Calculated properties

With HSE06, we obtain for KFeS2 [C2/c] a calculated band gap of 2.5 eV. As measured, it has a band gap of 0.35 eV.
With HSE06, we obtain for Ba2Sr3CaTe6 [C2/m] a calculated band gap of 2.3 eV.
Calculations on K2MnCl4·2H2O [I-42m] with r2SCAN+U yield a calculated band gap of 4.3 eV.
With HSE06, we obtain for K3RhO4 [P-1] a calculated band gap of 2.3 eV.
With HSE06, we obtain for 1T-CrS2 a calculated band gap of 0.0 eV.
With HSE06, we obtain for Cr2ReO6 [P42/mnm] a calculated band gap of 1.4 eV.
Calculations on C8H6FKO3 [P21/c] with r2SCAN+rVV10 yield a calculated band gap of 3.8 eV.
With r2SCAN, we obtain for K2LaAtO6 [Fm-3m] a calculated band gap of 1.4 eV.
With HSE06, we obtain for CsFeVSe3 [P21/m] a calculated band gap of 0.8 eV.
Calculations on Ca2ScPuO6 [P21/c] with HSE06 yield a calculated band gap of 3.1 eV.
With r2SCAN, we obtain for SrIr2In2 [I4/mmm] a calculated band gap of 0.0 eV.
Calculations on Ni2Pt5Si [Pbam] with r2SCAN yield a calculated band gap of 0.0 eV.
With HSE06, we obtain for Fr2Cu3FeF12 [C2/m] a calculated band gap of 0.0 eV.
With HSE06, we obtain for BaSr2PdO5 [Immm] a calculated band gap of 1.2 eV.
Calculations on Tl2GaCrCl6 [P-1] with HSE06 yield a calculated band gap of 1.9 eV.
Calculations on Pu2Br4F [R-3m] with HSE06 yield a calculated band gap of 0.0 eV.